Calculated properties

According to rev-vdW-DF2, the reaction MoOBr* → MoO* + Br* on Mo/N-terminated β-Mo2N(001) (remark: the saddle has no imaginary mode on a rigid slab) has a Mo-Br bond length in the transition state (breaking bond) of 3.71 Å, a net charge on the adsorbate at the saddle point (Bader partitioning) of -0.91 e and a ZPVE correction to the forward barrier height of -0.02 eV. According to rev-vdW-DF2, the bond-breaking step MoO2Br2* → MoO2Br* + bromine adatom on molybdenum (110) with a preadsorbed C2H5 density of 3.6 nm⁻² (supercell area of 1.12 nm²) (remark: the barrier may be too high, as the path starts above the reactants' lowest state; the saddle has no imaginary mode on a rigid slab; the layer rearranges into a higher form than its reference, and a lower one may exist) has a Mo-Br bond length in the transition state (breaking bond) of 3.31 Å, a net charge on the adsorbate at the saddle point (Bader partitioning) of -2.54 e and a ZPVE correction to the forward barrier height of -0.01 eV. According to rev-vdW-DF2, MoBr3(ads) → MoBr2(ads) + Br(ads) on Si-terminated tetragonal MoSi2(112) has a Mo-Br bond length in the transition state (breaking bond) of 2.92 Å, a transition-state imaginary-mode wavenumber with immobile slab atoms, sign dropped of 29 cm⁻¹, a net charge on the adsorbate at the saddle point (Bader partitioning) of -1.16 e and a ZPVE correction to the forward barrier height of -0.01 eV.